Computed values

Crystal & Case & Method & Remark & Result \\
\hline
a shorted capacitor of tetragonal (P4mm) PbTiO3 (001) between VO2-ended SrVO3(001) electrodes & 17 cation planes thick, ending in PbO, cubic perovskite SrVO3 strained to fit the film, abrupt single-domain model, planes counted from the interface that the polarization points away from & r²SCAN+rVV10 & not checked against measurements & PDOS of cation plane 1 at the Fermi level 0.013 per eV per cation; PDOS of cation plane 2 at the Fermi level 0.012 per eV per cation; PDOS of cation plane 3 at the Fermi level 0.00049 per eV per cation; PDOS of cation plane 4 at the Fermi level 0.00031 per eV per cation; PDOS of cation plane 5 at the Fermi level 2.2e-05 per eV per cation; PDOS of cation plane 6 at the Fermi level 1.1e-05 per eV per cation \\
a shorted capacitor of tetragonal (P42/nmc) Hf0.5Zr0.5O2 (100) between Si-ended CoSi2(001) electrodes & 8 cation planes thick, ordered alloy, clamped to the polar phase's lattice, pseudocubic indices, fourfold axis in the plane along the polar phase's long axis, fluorite-type CoSi2 strained to fit the film, abrupt single-domain model, planes counted from an interface, mean of both sides & r²SCAN+rVV10 & not checked against measurements; the electrode is strained by up to 5.1%; the film didn't stay uniform, so its phase and any polarization are only the starting ones & PDOS of cation plane 1 at the Fermi level 0.105 per eV per cation; PDOS of cation plane 2 at the Fermi level 0.0077 per eV per cation; PDOS of cation plane 3 at the Fermi level 0.000235 per eV per cation; PDOS of cation plane 4 at the Fermi level 2.7e-05 per eV per cation \\
a shorted capacitor of polar (Pca21) Hf0.5Zr0.5O2 (001) between Ti-ended TiN(111) electrodes & 8 cation planes thick, ordered alloy, rock-salt TiN strained to fit the film, abrupt single-domain model, polarization counted from cubic fluorite, with 1 O removed for each outermost cation at its top interface, polarized toward the top interface, planes counted from the interface that the polarization points away from & r²SCAN+rVV10 & not checked against measurements & PDOS of cation plane 1 at the Fermi level 0.22 per eV per cation; PDOS of cation plane 2 at the Fermi level 0.015 per eV per cation; PDOS of cation plane 3 at the Fermi level 0.0028 per eV per cation; PDOS of cation plane 4 at the Fermi level 0.0028 per eV per cation; PDOS of cation plane 5 at the Fermi level 0.015 per eV per cation; PDOS of cation plane 6 at the Fermi level 0.14 per eV per cation \\
a shorted capacitor of polar (Pca21) Hf0.5Zr0.5O2 (111) between Ru(0001) electrodes & 6 cation planes thick, ordered alloy, hcp Ru strained to fit the film, abrupt single-domain model, polarization counted from cubic fluorite, polarized from bottom to top, with one O vacancy just under cation plane 2 from the bottom (by its place in the cubic fluorite), on a site that is threefold in the bulk, one per 45 Å², neutral cell, planes counted from the interface that the polarization points away from & r²SCAN+rVV10 & not checked against measurements; the defect is spread over several sites & PDOS of cation plane 1 at the Fermi level 0.16 per eV per cation; PDOS of cation plane 2 at the Fermi level 0.0070 per eV per cation; PDOS of cation plane 3 at the Fermi level 0.00025 per eV per cation; PDOS of cation plane 4 at the Fermi level 0.00038 per eV per cation; PDOS of cation plane 5 at the Fermi level 0.0071 per eV per cation; PDOS of cation plane 6 at the Fermi level 0.14 per eV per cation \\
a shorted capacitor of wurtzite Al0.67Sc0.33N (0001) between Rh(110) electrodes & 8 cation planes thick, ordered alloy with zigzag chains of the rarer cation, fcc Rh strained to fit the film, abrupt single-domain model, planes counted from the interface that the polarization points away from & r²SCAN+rVV10 & not checked against measurements; the electrode is strained by up to 5.0% & PDOS of cation plane 1 at the Fermi level 0.039 per eV per cation; PDOS of cation plane 2 at the Fermi level 0.0054 per eV per cation; PDOS of cation plane 3 at the Fermi level 0.00051 per eV per cation; PDOS of cation plane 4 at the Fermi level 0.00013 per eV per cation; PDOS of cation plane 5 at the Fermi level 0.00016 per eV per cation; PDOS of cation plane 6 at the Fermi level 0.0010 per eV per cation \\
polar Pca2_1 ZrO2(001) slab between the Ti faces of two TiN(111) electrodes shorted together & 4 cation planes thick, rock-salt TiN strained to fit the film, abrupt single-domain model, polarization counted from cubic fluorite, polarity named as it started, planes counted from the interface that the polarization points away from & r²SCAN+rVV10 & not checked against measurements; the film distorted out of its phase & PDOS of cation plane 1 at the Fermi level 0.22 per eV per cation; PDOS of cation plane 2 at the Fermi level 0.026 per eV per cation; PDOS of cation plane 3 at the Fermi level 0.055 per eV per cation; PDOS of cation plane 4 at the Fermi level 0.34 per eV per cation \\
orthorhombic (Pca2_1) Hf0.5Zr0.5O2(001) ferroelectric capacitor with Pt(111) electrodes at zero bias & 8 cation monolayers, chemically ordered, fcc Pt epitaxially strained to the ferroelectric, atomically sharp interfaces, monodomain, P referenced to the Fm-3m fluorite phase, layers counted along P & r²SCAN+rVV10 & not checked against measurements; the electrode is strained by up to 5.7%; an electrode reconstructed & PDOS of cation plane 1 at the Fermi level 0.031 per eV per cation; PDOS of cation plane 2 at the Fermi level 0.0021 per eV per cation; PDOS of cation plane 3 at the Fermi level 0.00016 per eV per cation; PDOS of cation plane 4 at the Fermi level 1.3e-05 per eV per cation; PDOS of cation plane 5 at the Fermi level 2.6e-05 per eV per cation; PDOS of cation plane 6 at the Fermi level 0.00036 per eV per cation \\
wurtzite Al0.75Sc0.25N(0001) sandwiched between short-circuited Ti-terminated TiB2(0001) electrodes & 8 cation planes thick, ordered alloy with zigzag chains of the rarer cation, AlB2-type TiB2 strained to fit the film, abrupt single-domain model, planes counted from the interface that the polarization points away from & r²SCAN+rVV10 & not checked against measurements; the electrode is strained by up to 6.8% & PDOS of cation plane 1 at the Fermi level 0.085 per eV per cation; PDOS of cation plane 2 at the Fermi level 0.0058 per eV per cation; PDOS of cation plane 3 at the Fermi level 0.0012 per eV per cation; PDOS of cation plane 4 at the Fermi level 0.00015 per eV per cation; PDOS of cation plane 5 at the Fermi level 0.00020 per eV per cation; PDOS of cation plane 6 at the Fermi level 0.0011 per eV per cation \\
a shorted capacitor of polar (Pca21) ZrO2 (111) between Cu(111) electrodes & 6 cation planes thick, fcc Cu strained to fit the film, abrupt single-domain model, polarization counted from cubic fluorite, planes counted from the interface that the polarization points away from & r²SCAN+rVV10 & not checked against measurements; the electrode is strained by up to 5.3% & PDOS of cation plane 1 at the Fermi level 0.031 per eV per cation; PDOS of cation plane 2 at the Fermi level 0.0018 per eV per cation; PDOS of cation plane 3 at the Fermi level 0.00013 per eV per cation; PDOS of cation plane 4 at the Fermi level 0.00028 per eV per cation; PDOS of cation plane 5 at the Fermi level 0.0042 per eV per cation; PDOS of cation plane 6 at the Fermi level 0.079 per eV per cation \\
Pca2_1 Hf0.5Zr0.5O2(111) ferroelectric capacitor with Mo(111) electrodes under short-circuit boundary conditions & 6 cation planes thick, ordered alloy, bcc Mo strained to fit the film, abrupt single-domain model, polarization counted from cubic fluorite, planes counted from the interface that the polarization points away from & r²SCAN+rVV10 & not checked against measurements; the electrode is strained by up to 7.2% & PDOS of cation plane 1 at the Fermi level 0.082 per eV per cation; PDOS of cation plane 2 at the Fermi level 0.0048 per eV per cation; PDOS of cation plane 3 at the Fermi level 0.00026 per eV per cation; PDOS of cation plane 4 at the Fermi level 0.00034 per eV per cation; PDOS of cation plane 5 at the Fermi level 0.0055 per eV per cation; PDOS of cation plane 6 at the Fermi level 0.099 per eV per cation \\
a shorted capacitor of polar (Pca21) Hf0.5Zr0.5O2 (001) between RuAl(110) electrodes & 4 cation planes thick, ordered alloy, CsCl-type RuAl strained to fit the film, abrupt single-domain model, polarization counted from cubic fluorite, planes counted from the interface that the polarization points away from & r²SCAN+rVV10 & not checked against measurements & PDOS of cation plane 1 at the Fermi level 0.062 per eV per cation; PDOS of cation plane 2 at the Fermi level 0.0036 per eV per cation; PDOS of cation plane 3 at the Fermi level 0.0047 per eV per cation; PDOS of cation plane 4 at the Fermi level 0.091 per eV per cation \\
a shorted capacitor of polar (Pca21) Hf0.5Zr0.5O2 (001) between Ti-ended TiC(111) electrodes & 8 cation planes thick, ordered alloy, rock-salt TiC strained to fit the film, abrupt single-domain model, polarization counted from cubic fluorite, planes counted from the interface that the polarization points away from & r²SCAN+rVV10 & not checked against measurements; the film became distorted at an interface & PDOS of cation plane 1 at the Fermi level 0.17 per eV per cation; PDOS of cation plane 2 at the Fermi level 0.013 per eV per cation; PDOS of cation plane 3 at the Fermi level 0.0017 per eV per cation; PDOS of cation plane 4 at the Fermi level 0.00064 per eV per cation; PDOS of cation plane 5 at the Fermi level 0.0028 per eV per cation; PDOS of cation plane 6 at the Fermi level 0.030 per eV per cation \\